Computed values

We ran DFT-PBEsol on a single Co adatom on Cu(111) with W in a quarter of its top layer (remark: the same calculation in r2SCAN+rVV10 missed its lab check on metal adatoms; functionals disagree on its spin; the added element's arrangement is assumed; one such structure, met by chance) and found that its E<sub>ad</sub> from the free atom, after surface incorporation or rearrangement is -5.279 eV.